Formula & Case & Functional & Length of the new Si-Si bond in the product [Å] & Length of the new Cl-Si bond in the product [Å] \\
\hline
otherwise H-covered Si(001) with a (2×1) reconstruction & reaction SiH3Cl(g) → SiH3* + Cl* (dissociative adsorption) at neighbouring atoms of two dimers in one row (bare Si and bare Si), cell cross-section 2.36 nm² parallel to the surface & r2SCAN+rVV10 & 2.34 & 2.09 \\